First-principles data

r²SCAN predicts that Cu₂(OH)₃Cl (Pnma) has an elastic constant C11 of 141 GPa, an elastic constant C12 of 43.2 GPa, an elastic constant C13 of 53.0 GPa, an elastic constant C22 of 119 GPa, an elastic constant C23 of 63.1 GPa and an elastic constant C33 of 84.6 GPa. r²SCAN predicts that HfTaW₄ (F4̄3m) has a bare Drude plasma energy of 5.08 eV, a lowest-energy plasmon of 23.19 eV, a solar-weighted absorptance of an optically thick sample of 44 %, a daylight transmittance of a 10 nm film of 12 % and a mean interband ε″ (800–2500 nm) of 16. r²SCAN predicts that Nb2PdSn (Immm) (remark: metallic, and in good metals electrons carry most of the heat) has a Pugh's ratio B/G of 3.48, a longitudinal wave velocity of 4.99 km s⁻¹, a transverse elastic wave velocity v_t of 2.27 km s⁻¹, a mean acoustic wave velocity of 2.56 km s⁻¹, a θ_D of 293 K and a minimum lattice thermal conductivity κ_min of 0.78 W/(m·K). r²SCAN gives MgMo2O5 (Cmcm) a mean-field transition temperature T_MF of 364 K and a fastest spin-wave speed of 32 km s⁻¹. r²SCAN gives SrFe₆Ge₆ (P6/mmm) a Sr 4d PDOS at E_F (states/eV/Sr atom) of 0.18, a Fe 3d PDOS at E_F (states/eV/Fe atom) of 0.37, a Ge 4s PDOS at E_F (states/eV/Ge atom) of 0.022 and a Ge 4p PDOS at E_F (states/eV/Ge atom) of 0.11. r²SCAN gives La₂RuZn₆ (C2/m) a bulk modulus K of 65 GPa. r2SCAN+rVV10 predicts that La₆P₅S (C2/m) has an E_F-referenced center of mass of the occupied S 3p partial DOS of -4.01 eV. r2SCAN+rVV10 predicts that C₁₀H₁₂FeN₆O₂PdS₄ (P1̄) has a mean local plus induced spin moment per Fe atom of 4 μB.